When a Zn atom (bonded to 4 O; 3.91 Å from the defect) at interstitial H (charge -1; as a hydroxyl; nearest metals Ga at 2.3 Å, Ga at 2.3 Å, Zn at 2.4 Å, Zn at 2.5 Å and In at 3.2 Å) in a-InGaZnO4 cooled at a rate of 270 × 10¹² K/s is calculated with DFT-r2SCAN (remark: not checked against measurements; a learned potential made the glass; metals trap two of the electrons, and in HSE06 such forms are almost never as stable as charge +1; includes a lasting rearrangement of the glass; without the cell's charged background, about 0.2 eV higher per unit of positive charge; with the core hole its sign may differ), the initial-state Zn 1s binding-energy shift (relative to its element's mean in the defect-free film) is 0.17 eV and the initial-state Zn 1s binding-energy shift (relative to the same atom without the defect) is 0.07 eV.
We ran DFT-r2SCAN on a Zn atom (bonded to 4 O and 1 H; to 4 O without the defect; 1.83 Å from the defect) at interstitial H (charge -1; as H on metal; nearest metals Zn at 1.7 Å, Zn at 1.8 Å, Ga at 2.2 Å, Zn at 2.9 Å and Zn at 3.1 Å) in a-In–Ga–Zn–O with cation ratio In:Ga:Zn = 1:1:2 (remark: not checked against measurements; a learned potential made the glass; usually not the lowest form at this charge; includes a lasting rearrangement of the glass; without the cell's charged background, about 0.2 eV higher per unit of positive charge; with the core hole its sign may differ) and found that its initial-state Zn 1s binding-energy shift (relative to its element's mean in the defect-free film) is 0.50 eV and its initial-state Zn 1s binding-energy shift (relative to the same atom without the defect) is 0.18 eV.
When a Zn atom (bonded to 4 O; 2.43 Å from the defect) at interstitial H (charge +1; as a hydroxyl; nearest metals Zn at 2.4 Å, In at 2.5 Å, In at 2.6 Å, In at 2.7 Å and In at 2.7 Å) in a-In–Ga–Zn–O with cation ratio In:Ga:Zn = 4:1:1 is calculated with DFT-r2SCAN (remark: not checked against measurements; a learned potential made the glass; without the cell's charged background, about 0.2 eV higher per unit of positive charge; with the core hole its sign may differ), the initial-state Zn 1s binding-energy shift (relative to its element's mean in the defect-free film) is -0.02 eV and the initial-state Zn 1s binding-energy shift (relative to the same atom without the defect) is 0.04 eV.
We ran DFT-r2SCAN on a Zn atom (bonded to 4 O; 3.49 Å from the defect) at interstitial H (charge -1; as a hydroxyl; nearest metals In at 2.4 Å, Zn at 2.5 Å, Zn at 2.6 Å, Zn at 2.8 Å and Zn at 2.9 Å) in amorphous In-Zn oxide (In:Zn = 1:3) (remark: not checked against measurements; a learned potential made the glass; it may ionize in a larger cell; metals trap two of the electrons, and in HSE06 such forms are almost never as stable as charge +1; includes a lasting rearrangement of the glass; without the cell's charged background, about 0.2 eV higher per unit of positive charge; with the core hole its sign may differ) and found that its initial-state Zn 1s binding-energy shift (relative to its element's mean in the defect-free film) is -0.40 eV and its initial-state Zn 1s binding-energy shift (relative to the same atom without the defect) is -0.16 eV.
When a Zn atom (bonded to 4 O; 2.87 Å from the defect) at an O vacancy (charge +2; the missing O was bonded to 2 In and 1 Zn; nearest metals In at 2.1 Å, Zn at 2.2 Å, In at 2.3 Å, Zn at 2.9 Å and In at 2.9 Å) in amorphous In-Zn oxide (In:Zn = 1:1) is calculated with DFT-r2SCAN (remark: not checked against measurements; a learned potential made the glass; without the cell's charged background, about 0.2 eV higher per unit of positive charge; with the core hole its sign may differ), the initial-state Zn 1s binding-energy shift (relative to its element's mean in the defect-free film) is -0.05 eV and the initial-state Zn 1s binding-energy shift (relative to the same atom without the defect) is 0.27 eV.
We ran DFT-r2SCAN on a Zn atom (bonded to 4 O; 3.82 Å from the defect) at interstitial H (charge -1; as a hydroxyl; nearest metals Ga at 2.5 Å, Zn at 2.7 Å, In at 2.8 Å, Ga at 3.4 Å and Zn at 3.6 Å) in a-In–Ga–Zn–O with cation ratio In:Ga:Zn = 1:1:4 (remark: not checked against measurements; a learned potential made the glass; metals trap two of the electrons, and in HSE06 such forms are almost never as stable as charge +1; includes a lasting rearrangement of the glass; without the cell's charged background, about 0.2 eV higher per unit of positive charge; with the core hole its sign may differ) and found that its initial-state Zn 1s binding-energy shift (relative to its element's mean in the defect-free film) is 0.94 eV and its initial-state Zn 1s binding-energy shift (relative to the same atom without the defect) is 0.27 eV.
We ran DFT-r2SCAN on a Zn atom (with a share of the trapped electrons; neighbours O at 1.88, 2.03 and 2.26 Å; nearest metal Zn at 2.45 Å; 1.56 Å from the defect) at an O vacancy (charge 0; the missing O was bonded to 1 In and 3 Zn; nearest metals Zn at 1.5 Å, Zn at 1.6 Å, In at 2.0 Å, Zn at 3.1 Å and Ga at 3.6 Å) in amorphous In-Ga-Zn oxide (In:Ga:Zn = 2:1:2) (remark: not checked against measurements; a learned potential made the glass; with the core hole its sign may differ) and found that its initial-state Zn 1s binding-energy shift (relative to its element's mean in the defect-free film) is 0.71 eV and its initial-state Zn 1s binding-energy shift (relative to the same atom without the defect) is 0.65 eV.